First-principles data

According to LAK + Boltzmann transport with a constant mean free path, 1T-titanium(IV) selenide (DFT-r2SCAN optimised crystal structure) (remark: not checked against measurements; without dispersion, so weakly bound layers or chains may lie too far apart; it has a gap, or nearly one, in some functional, so may be no metal; the lattice has imaginary phonons at 295 K in one or more functionals) has a Δρ_⊥/ρ_0 (orbital, averaged over three axes, Bλ = 100 T·nm) of 2.9 %, a Δρ_⊥/ρ_0 (orbital, averaged over three axes, Bλ = 1000 T·nm) of 140 %, a longitudinal orbital magnetoresistance Δρ/ρ at Bℓ = 100 T nm, averaged over three axes of 0.64 % and a longitudinal orbital magnetoresistance Δρ/ρ at Bℓ = 1000 T nm, averaged over three axes of 14 %.
According to HSE06 + Boltzmann transport with a constant mean free path, orthorhombic Ba1 Ge2 Li1 (space group #62) (structure optimized with r2SCAN, axes chosen so that c > a > b) (remark: not checked against measurements) has a Δρ_⊥/ρ_0 (orbital, averaged over three axes, Bλ = 100 T·nm) of 0.66 %, a Δρ_⊥/ρ_0 (orbital, averaged over three axes, Bλ = 1000 T·nm) of 32 %, a longitudinal orbital magnetoresistance Δρ/ρ at Bℓ = 100 T nm, averaged over three axes of 0.48 % and a longitudinal orbital magnetoresistance Δρ/ρ at Bℓ = 1000 T nm, averaged over three axes of 18 %.
According to LAK + Boltzmann transport with a constant mean free path, cubic osmium(IV) oxide (space group #205) (DFT-r2SCAN optimised crystal structure) (remark: not checked against measurements) has a Δρ_⊥/ρ_0 (orbital, averaged over three axes, Bλ = 100 T·nm) of 1.2 %, a Δρ_⊥/ρ_0 (orbital, averaged over three axes, Bλ = 1000 T·nm) of 45 %, a longitudinal orbital magnetoresistance Δρ/ρ at Bℓ = 100 T nm, averaged over three axes of 0.92 % and a longitudinal orbital magnetoresistance Δρ/ρ at Bℓ = 1000 T nm, averaged over three axes of 27 %.
According to HSE06 + Boltzmann transport with a constant mean free path, tetragonal Ag2 Y1 (space group #139) (DFT-r2SCAN optimised crystal structure) (remark: not checked against measurements) has a Δρ_⊥/ρ_0 (orbital, averaged over three axes, Bλ = 100 T·nm) of 0.63 %, a Δρ_⊥/ρ_0 (orbital, averaged over three axes, Bλ = 1000 T·nm) of 23 %, a longitudinal orbital magnetoresistance Δρ/ρ at Bℓ = 100 T nm, averaged over three axes of 0.28 % and a longitudinal orbital magnetoresistance Δρ/ρ at Bℓ = 1000 T nm, averaged over three axes of 13 %.
According to LAK + Boltzmann transport with a constant mean free path, monoclinic C4 Rh1 Sc3 (space group #12) (DFT-r2SCAN optimised structure, c_0 < a_0 < b_0) (remark: not checked against measurements) has a Δρ_⊥/ρ_0 (orbital, averaged over three axes, Bλ = 100 T·nm) of 3.6 %, a Δρ_⊥/ρ_0 (orbital, averaged over three axes, Bλ = 1000 T·nm) of 70 %, a longitudinal orbital magnetoresistance Δρ/ρ at Bℓ = 100 T nm, averaged over three axes of 1.3 % and a longitudinal orbital magnetoresistance Δρ/ρ at Bℓ = 1000 T nm, averaged over three axes of 18 %.
At the LAK + Boltzmann transport with a constant mean free path level, orthorhombic In11 Sr3 (space group #71) (structure optimized with r2SCAN, axes chosen so that c > b > a) (remark: not checked against measurements) shows a Δρ_⊥/ρ_0 (orbital, averaged over three axes, Bλ = 100 T·nm) of 6.4 %, a Δρ_⊥/ρ_0 (orbital, averaged over three axes, Bλ = 1000 T·nm) of 110 %, a longitudinal orbital magnetoresistance Δρ/ρ at Bℓ = 100 T nm, averaged over three axes of 3.5 % and a longitudinal orbital magnetoresistance Δρ/ρ at Bℓ = 1000 T nm, averaged over three axes of 42 %.
At the PBEsol + Boltzmann transport with a constant mean free path level, tetragonal Ga1 P1 Pt5 (space group #123) (DFT-r2SCAN optimised crystal structure) (remark: not checked against measurements; the lattice has imaginary phonons at 295 K in one or more functionals) shows a Δρ_⊥/ρ_0 (orbital, averaged over three axes, Bλ = 100 T·nm) of 1.4 %, a Δρ_⊥/ρ_0 (orbital, averaged over three axes, Bλ = 1000 T·nm) of 45 %, a longitudinal orbital magnetoresistance Δρ/ρ at Bℓ = 100 T nm, averaged over three axes of 0.41 % and a longitudinal orbital magnetoresistance Δρ/ρ at Bℓ = 1000 T nm, averaged over three axes of 9.0 %.
At the LAK + Boltzmann transport with a constant mean free path level, tetragonal Al3 Au1 La1 (space group #107) (DFT-r2SCAN optimised crystal structure) (remark: not checked against measurements) shows a Δρ_⊥/ρ_0 (orbital, averaged over three axes, Bλ = 100 T·nm) of 0.61 %, a Δρ_⊥/ρ_0 (orbital, averaged over three axes, Bλ = 1000 T·nm) of 22 %, a longitudinal orbital magnetoresistance Δρ/ρ at Bℓ = 100 T nm, averaged over three axes of 0.20 % and a longitudinal orbital magnetoresistance Δρ/ρ at Bℓ = 1000 T nm, averaged over three axes of 7.0 %.